Within ωB97M-V//ωB97X-D3(BJ), gaseous V(SMe)4 (name: tetrakis(methanethiolato)vanadium) is found to have a V 3d weight in the excess-electron MO of the relaxed anion of 65 %, a S 3p weight in the excess-electron MO of the relaxed anion of 32 % and a r.m.s. radius of the attached electron's orbital in the geometry-optimised anion of 1.7 Å.